DFT results

Compound & Symmetry & Method & Remark & Energy of formation [eV per atom] \\
\hline
CeOsSi3 & I4mm & optB86b-vdW & - & -0.63 \\
HfPdGe & F-43m, #216 & LDA & - & -0.80 \\
LuOsH6 & R-3m, #166 & PBEsol & - & -0.17 \\
Sn2SSeTe2 & P3m1 & LDA & - & -0.22 \\
CdCN2 & I-4m2, #119 & rev-vdW-DF2 & - & 0.07 \\
CuCoP & F-43m & rev-vdW-DF2 & - & -0.21 \\
IrPd3In4 & P4/mmm, #123 & MACE-MPA-0 (machine-learned potential) & doubtful: it relaxed to a cell whose proportions differ from the given one's by over 8% & -0.39 \\
CsNaPH & P3m1, #156 & MACE-MPA-0 (machine-learned potential) & - & -0.36 \\
La6As2SbBi3 & C2/m & optB88-vdW & doubtful: it includes the strain energy of another functional's geometry & -1.28 \\
RbGaGeBr6 & P312, #149 & MS0 & - & -1.01 \\
In8P7As & R3m, #160 & LDA & doubtful: it includes the strain energy of another functional's geometry & -0.20 \\
ZrAg2In & P2/m, #10 & HSE06 & - & -0.10 \\
Nb8Cu2AlIn & P422, #89 & MACE-MPA-0 (machine-learned potential) & - & 0.05 \\
TiWZn4 & F-43m, #216 & HSE06 & - & 0.02 \\
Ge5Si3 & R3m, #160 & r2SCAN & - & 0.01 \\
LuTaO4 & P2/c, #13 & rev-vdW-DF2 & - & -3.44 \\